DFT results

Formula	System	Functional	Remark	⁶⁷Zn NQCC (C_Q) [MHz]	η_Q
amorphous InGaZnO4 (cooled at 270 K/ps)	Zn atom (neighbours O at 1.87, 2.00 and 2.12 Å; H at 1.64 Å; nearest metal Ga at 2.95 Å; 1.64 Å from the defect) at interstitial H (charge -1; as H on metal; nearest metals Zn at 1.6 Å, In at 2.1 Å, Ga at 2.3 Å, Ga at 2.9 Å and Ga at 3.0 Å)	LAK on r2SCAN geometries	such values missed their lab check; a learned potential made the glass; usually not the lowest form at this charge	25.6	0.66